{"compound": "amorphous Si3N4 with F and NH surface densities of 4.3 and 4.3 nm⁻², respectively", "system": "etch step (*N)SiF3 + HF(g) + HF(g) → *NH + HF(g) + SiF4(g) (HF breaking the last Si-N back bond, with a second HF as the proton's relay; once the site has reacted with 2 HF), initial coordination shell of the reacting Si: 3 F at 1.57, 1.57 and 1.58 Å plus 1 N at 1.68 Å, scissile bond 1.68 Å, supercell area 1.16 nm²", "method": "HSE06-D3(BJ)//r2SCAN+rVV10", "remark": "r2SCAN+rVV10 missed its lab check on barriers; a higher saddle may lie on the way; its edge-sharing tetrahedra may be unusually reactive; one patch of a glass that a learned potential made; one site of one small amorphous model; the reference surface relaxed to a lower form; the surface is metastable, as it has a lower form", "transition-state energy (relative to the separated reactants) [eV]": 0.20, "reverse barrier (from the adsorbed products) [eV]": 1.16}
{"compound": "bare Mo(110)", "system": "reaction C4H9S* + H2O → BuSH + OH* at a full inhibitor layer of butanethiol (bound by BuSH → C4H9S* + ½ H2; 5.9 per nm²), 1.54 nm² cell", "method": "r2SCAN+rVV10", "remark": "this method missed its lab check on layers' densities and losses; a higher saddle may lie on the way", "transition-state energy (relative to the separated reactants) [eV]": 0.50, "largest barrier from a minimum on the path itself [eV]": 0.42}
{"compound": "a-HfO2 with a surface OH coverage of 6.7 per nm²", "system": "reaction O-[C3H9Si]* + Hf(NEtMe)4 → O-Hf(NEtMe)3* + [C3H9Si]NEtMe (Hf(NEtMe)4 = tetrakis(ethylmethylamido)hafnium) at a full inhibitor layer of (dimethylamino)trimethylsilane (bound by SiMe3(NMe2) + H* → SiC3H9* + C2H7N; 2.5 per nm²), less one molecule per cell,, 1.19 nm² of surface per supercell", "method": "ωB97M-V//r2SCAN+rVV10", "remark": "not checked against measurements; one patch of a glass that a learned potential made; other bonds change too", "transition-state energy (relative to the separated reactants) [eV]": -0.10, "reaction energy (from the separated reactants to the adsorbed products) [eV]": -1.66, "reaction energy (from the separated reactants to the separated products) [eV]": -0.74}
{"compound": "amorphous SiO2 with 4.1 OH per nm²", "system": "reaction [C5H13O2Si]* + Ru(chd)(CO)3 → [C5H13O2Si]Ru(chd)(CO)2* + CO (Ru(chd)(CO)3 = tricarbonyl(1,3-cyclohexadiene)ruthenium) at a full inhibitor layer of trimethoxy(propyl)silane (bound by Si(nPr)(OMe)3 + H* → SiC5H13O2* + CH4O; 2.8 per nm²), 1.45 nm² cell", "method": "optB88-vdW//r2SCAN+rVV10", "remark": "not checked against measurements; an unconfirmed saddle; one patch of a glass that a learned potential made; the slab has a lower form", "transition-state energy (relative to the separated reactants) [eV]": 1.16, "activation barrier (from the adsorbed state) [eV]": 1.94}
{"compound": "pristine Ru(0001)", "system": "reaction HfCp(NMe2)3 → Hf(C5H5)(NMe2)2* + NMe2* (HfCp(NMe2)3 = (cyclopentadienyl)tris(dimethylamido)hafnium) at a full inhibitor layer of bis(dimethylamino)dimethylsilane (bound by SiMe2(NMe2)2 → SiC6H17N2* + ½ H2; 1.9 per nm²), 1.57 nm² of surface per supercell", "method": "r2SCAN+rVV10", "remark": "not checked against measurements; an unconfirmed saddle; the inhibitors move aside, over an unknown barrier", "transition-state energy (relative to the separated reactants) [eV]": 2.14, "activation barrier (from the adsorbed state) [eV]": 2.93, "shift of the transition-state energy by the inhibitor (inhibited less uninhibited surface, each at its best site) [eV]": 4.62}
{"compound": "bare W(110)", "system": "reaction HfCl4 → HfCl3* + Cl* at a full inhibitor layer of 2,2,6,6-tetramethyl-3,5-heptanedione (enol) (bound by Hthd → C11H19O2* + ½ H2; 1.3 per nm²), less one molecule per cell,, 1.48 nm² cell", "method": "optB88-vdW//r2SCAN+rVV10", "remark": "not checked against measurements", "transition-state energy (relative to the separated reactants) [eV]": -2.71, "activation barrier (from the adsorbed state) [eV]": 0.25, "shift of the transition-state energy by the inhibitor (inhibited less uninhibited surface, each at its best site) [eV]": -0.26, "reaction energy (from the separated reactants to the adsorbed products) [eV]": -2.79}
{"compound": "Si4O5N2 in non-crystalline form", "system": "reaction Si-O + H2O → Si-OH + H-O of one molecule with one Si-O bond, for one 1.64 Å Si–O bond selected for low transition-state energy, attacked Si coordinated by 3 O and 1 N, leaving O by 2 Si, Si–O–Si angle 94°", "method": "PBE0-D3(BJ) on r2SCAN+rVV10 geometries", "remark": "barely checked against measurements; a learned potential made the glass; probably about 0.2 eV too low, to judge by coupled cluster on molecules", "transition-state energy (relative to the free gas and the empty glass) [eV]": 0.32, "activation barrier (from the molecule's lowest state beside the bond) [eV]": 0.84}
{"compound": "bare TiN(100)", "system": "reaction Ru(EtCp)2 → C14H17Ru* + H* (by C-H scission, on the surface's metal atoms; Ru(EtCp)2 = bis(ethylcyclopentadienyl)ruthenium) at a full inhibitor layer of benzotriazole (bound by benzotriazole → C6H4N3* + ½ H2; 5.0 per nm²), 1.78 nm² cell", "method": "rev-vdW-DF2//r2SCAN+rVV10", "remark": "not checked against measurements; from a constrained structure, not a true saddle", "transition-state energy (relative to the separated reactants) [eV]": 4.63, "activation barrier (from the adsorbed state) [eV]": 5.26, "shift of the transition-state energy by the inhibitor (inhibited less uninhibited surface, each at its best site) [eV]": 4.14}
{"compound": "a-MoO3 surface (4.1 OH nm⁻²) representing the native oxide of molybdenum", "system": "reaction O-H* + Ru(tmm)(CO)3 → O-Ru(CO)3(tmm·H)* (Ru(tmm)(CO)3 = tricarbonyl(trimethylenemethane)ruthenium) at a full inhibitor layer of (dimethylamino)trimethylsilane (bound by SiMe3(NMe2) + H* → SiC3H9* + C2H7N; 2.7 per nm²), 1.46 nm² of surface per supercell", "method": "rev-vdW-DF2//r2SCAN+rVV10", "remark": "not checked against measurements; a higher saddle may lie on the way; a surface atom is drawn up, over an unknown barrier; an unconfirmed saddle; one patch of a glass that a learned potential made", "transition-state energy (relative to the separated reactants) [eV]": 1.23, "activation barrier (from the adsorbed state) [eV]": 1.65, "shift of the transition-state energy by the inhibitor (inhibited less uninhibited surface, each at its best site) [eV]": 1.05}
{"compound": "amorphous Al2O3 with 7.2 OH per nm²", "system": "reaction [C2H5S]* + MoO2Cl2 → Cl* + [C2H5S]MoO2Cl at a full inhibitor layer of ethanethiol (bound by EtSH + OH* → C2H5S* + H2O; 4.5 per nm²), 1.11 nm² cell", "method": "rev-vdW-DF2//r2SCAN+rVV10", "remark": "not checked against measurements; one patch of a glass that a learned potential made; the slab has a lower form", "transition-state energy (relative to the separated reactants) [eV]": -0.34, "activation barrier (from the adsorbed state) [eV]": 0.49, "reaction energy (from the separated reactants to the adsorbed products) [eV]": -0.91, "reaction energy (from the separated reactants to the separated products) [eV]": -0.19}
{"compound": "pristine C54-TiSi2(001)", "system": "reaction Hf(NMe2)4 → Hf(NMe2)3* + NMe2* (Hf(NMe2)4 = tetrakis(dimethylamido)hafnium) at a full inhibitor layer of 3-hexyne (bound by hexyne → C6H9* + H*; 2.6 per nm²), 1.57 nm² of surface per supercell", "method": "rev-vdW-DF2//r2SCAN+rVV10", "remark": "not checked against measurements; the slab has a lower form", "transition-state energy (relative to the separated reactants) [eV]": 1.98, "activation barrier (from the adsorbed state) [eV]": 2.52, "shift of the transition-state energy by the inhibitor (inhibited less uninhibited surface, each at its best site) [eV]": 4.59, "reaction energy (from the separated reactants to the adsorbed products) [eV]": 1.69}
{"compound": "pristine Cu(111)", "system": "reaction [C4H9O3P]H* + Hf(NMe2)4 → [C4H9O3P]Hf(NMe2)3* + HNMe2 (Hf(NMe2)4 = tetrakis(dimethylamido)hafnium) at a full inhibitor layer of butylphosphonic acid (bound by BuPO3H2 → PC4H10O3* + ½ H2; 5.4 per nm²), less one molecule per cell,, 1.48 nm² of surface per supercell", "method": "rev-vdW-DF2//r2SCAN+rVV10", "remark": "not checked against measurements; the reference layer relaxed to a lower form", "transition-state energy (relative to the separated reactants) [eV]": 1.17, "activation barrier (from the adsorbed state) [eV]": 1.63, "reaction energy (from the separated reactants to the adsorbed products) [eV]": 1.18, "reaction energy (from the separated reactants to the separated products) [eV]": 0.53}
{"compound": "a-SiOCN (11 at.% H, Si40O40N18C10H14 supercell)", "system": "reaction Si-N + NH3 → Si-NH2 + H-N of one molecule with one Si-N bond, at one 1.75 Å bond picked for a low transition state and for a low product, with the attacked Si bonded to 2 O and 2 N, and the leaving N to 3 Si at angles of 125° and 126° to the bond", "method": "rev-vdW-DF2 on r2SCAN+rVV10 geometries", "remark": "barely checked against measurements; the glass is a bond-switching model; probably about 0.2 eV too low, to judge by coupled cluster on molecules", "transition-state energy (relative to the free gas and the empty glass) [eV]": 0.48, "activation barrier (from the molecule's lowest state beside the bond) [eV]": 1.11}
{"compound": "amorphous Ta2O5 with 4.7 OH per nm²", "system": "reaction [C2H5O]* + Ru(tmm)(CO)3 → [C2H5O]Ru(tmm)(CO)2* + CO (Ru(tmm)(CO)3 = tricarbonyl(trimethylenemethane)ruthenium) at a full inhibitor layer of ethanol (bound by EtOH + OH* → C2H5O* + H2O; 4.7 per nm²), less one molecule per cell,, 1.27 nm² cell", "method": "HSE06-D3(BJ)//r2SCAN+rVV10", "remark": "not checked against measurements; an unconfirmed saddle; one patch of a glass that a learned potential made; the slab has a lower form", "transition-state energy (relative to the separated reactants) [eV]": 1.27, "activation barrier (from the adsorbed state) [eV]": 1.98}
{"compound": "hydroxylated monoclinic ZrO2(-111), with 4.5 bridging OH per nm²", "system": "reaction [C4H12NSi]* + Ru(EtCp)2 → EtCp* + [C4H12NSi]Ru(EtCp)* (Ru(EtCp)2 = bis(ethylcyclopentadienyl)ruthenium) at a full inhibitor layer of bis(dimethylamino)dimethylsilane (bound by SiMe2(NMe2)2 + H* → SiC4H12N* + C2H7N; 2.3 per nm²), 1.33 nm² cell", "method": "HSE06-D3(BJ)//r2SCAN+rVV10", "remark": "not checked against measurements; from a constrained structure, not a true saddle; the reference layer relaxed to a lower form", "transition-state energy (relative to the separated reactants) [eV]": 5.20, "activation barrier (from the adsorbed state) [eV]": 5.85}
{"compound": "Cu2O(100) surface bearing 5.6 bridging OH groups per nm², representing the native oxide of copper", "system": "reaction MoOCl4 → MoOCl3* + Cl*, 1.43 nm² of surface per supercell", "method": "r2SCAN+rVV10", "remark": "this method missed its lab check on barriers; a spin crossing wasn't calculated", "transition-state energy (relative to the separated reactants) [eV]": -2.28}
{"compound": "pristine Co(0001)", "system": "reaction [C4H7O]* + HfCl4 → Cl* + [C4H7O]HfCl3* at a full inhibitor layer of butanal (bound by butanal → C4H7O* + ½ H2; 6.1 per nm²), less one molecule per cell,, 1.47 nm² of surface per supercell", "method": "rev-vdW-DF2//r2SCAN+rVV10", "remark": "not checked against measurements; the reference layer relaxed to a lower form; the top may be a constrained point on the way into the layer", "transition-state energy (relative to the separated reactants) [eV]": 0.66}
{"compound": "a-TiO2 with a surface OH coverage of 4.1 per nm²", "system": "reaction O-H* + MoCl5 → O-MoCl4* + HCl at a full inhibitor layer of butanethiol (bound by BuSH + OH* → C4H9S* + H2O; 2.7 per nm²), less one molecule per cell,, 1.46 nm² of surface per supercell", "method": "optB88-vdW//r2SCAN+rVV10", "remark": "not checked against measurements; from a constrained structure, not a true saddle; one patch of a glass that a learned potential made; the true top may be higher", "transition-state energy (relative to the separated reactants) [eV]": -0.46, "activation barrier (from the adsorbed state) [eV]": 1.36, "shift of the transition-state energy by the inhibitor (inhibited less uninhibited surface, each at its best site) [eV]": 0.44}
{"compound": "SiO2 glass with six Si atoms per OH group (represented by Si36O75H6)", "system": "reaction Si-O + HCl → Si-Cl + H-O of one molecule with one Si-O bond, attack at the Si of one SiO4 unit, 1.61 Å bond picked for low final-state energy, leaving O shared by 2 Si with a bridging angle of 141°", "method": "r2SCAN on r2SCAN+rVV10 geometries", "remark": "barely checked against measurements; the glass is a bond-switching model; probably about 0.2 eV too low, to judge by coupled cluster on molecules", "transition-state energy (relative to the free gas and the empty glass) [eV]": 1.36, "activation barrier (from the molecule's lowest state beside the bond) [eV]": 1.30}
{"compound": "B- and P-doped silica glass with B:P:Si = 3:2:14 (simulated as Si28B6P4O75)", "system": "reaction Si-O + H2 → Si-H + H-O of one molecule with one Si-O bond, one bond chosen as representative, 1.61 Å long, coordination 4 O at the attacked Si and 2 Si at the leaving O, angle at that O 137°", "method": "PBE0-D3(BJ) on r2SCAN+rVV10 geometries", "remark": "barely checked against measurements; the glass is a bond-switching model; probably about 0.2 eV too low, to judge by coupled cluster on molecules", "transition-state energy (relative to the free gas and the empty glass) [eV]": 2.62, "activation barrier (from the molecule's lowest state beside the bond) [eV]": 2.63}
{"compound": "Si(100)-(2×1):Cl with one Cl on each dimer atom", "system": "etch step (*Si)SiCl3 + Cl(g) → *Si• + SiCl4(g) (Cl• breaking the last Si-Si back bond; once the site has reacted with 2 Cl2; Ge in place of one of the site's Si neighbours), periodic surface cell, 1.18 nm² in area", "method": "RPBE//r2SCAN+rVV10", "remark": "r2SCAN+rVV10 missed its lab check on barriers; a lower path may exist; includes the strain of a crowded layer; semilocal DFT tends to lower or remove radicals' barriers; without the halogen atom's spin-orbit coupling", "transition-state energy (relative to the separated reactants) [eV]": 0.34}
{"compound": "hydrogenated amorphous silicon carbonitride (SiCN:H) with 21% H (modelled as Si46N32C26H28)", "system": "reaction Si-H + HF → Si-F + H2 of one molecule with one Si-H bond, at one 1.49 Å bond picked for a low transition state, with the attacked Si bonded to 1 H, 1 N and 2 C, and the leaving H to 1 Si", "method": "r2SCAN+rVV10", "remark": "barely checked against measurements; the glass is a bond-switching model; other bonds change too; this glass's gap and easiest reactions may be those of defects; probably about 0.2 eV too low, to judge by coupled cluster on molecules; the highest of 2 saddles; a higher saddle may lie on the way", "transition-state energy (relative to the free gas and the empty glass) [eV]": 0.26, "activation barrier (from the molecule's lowest state beside the bond) [eV]": 0.71}
{"compound": "amorphous SiCN:H dielectric whose H atomic fraction is 39% (represented by Si36N22C28H54)", "system": "reaction Si-H + H2S → Si-SH + H2 of one molecule with one Si-H bond, at one 1.5 Å bond picked for a low product, with the attacked Si bonded to 1 H, 1 N and 2 C, and the leaving H to 1 Si", "method": "r2SCAN+rVV10", "remark": "barely checked against measurements; the glass is a bond-switching model; probably about 0.2 eV too low, to judge by coupled cluster on molecules", "transition-state energy (relative to the free gas and the empty glass) [eV]": 1.72, "activation barrier (from the molecule's lowest state beside the bond) [eV]": 2.16}
{"compound": "hydrogenated amorphous silicon nitride (SiN:H) with 20% H (modelled as Si44N62H26)", "system": "reaction Si-H + H2 → Si-H + H2 of one molecule with one Si-H bond, at one 1.48 Å bond picked as typical, with the attacked Si bonded to 1 H and 3 N, and the leaving H to 1 Si", "method": "r2SCAN+rVV10", "remark": "barely checked against measurements; the glass is a bond-switching model; other bonds change too; probably about 0.2 eV too low, to judge by coupled cluster on molecules", "transition-state energy (relative to the free gas and the empty glass) [eV]": 2.52, "activation barrier (from the molecule's lowest state beside the bond) [eV]": 2.57}